Calculated properties

We ran DFT (r2SCAN) on MgSnP2 in Ima2, No. 46 and found that its calculated band gap is 0.0 eV.

We ran PBE0 on AlBN2 in P-6m2, No. 187 and found that its calculated band gap is 4.3 eV.

We ran hybrid DFT (HSE06) on ZnTe in R3m, No. 160 and found that its calculated band gap is 2.4 eV. Measurements on ZnTe (phase not stated) find a band gap of 2.26 eV (300 K, direct; zincblende and wurtzite not distinguished).

When beta-tridymite SiO2 in P6_3/mmc, No. 194 is calculated with mBJ, the calculated band gap is 8.6 eV. As measured, SiO2 (phase not stated) has a band gap of 9.0 eV (indirect).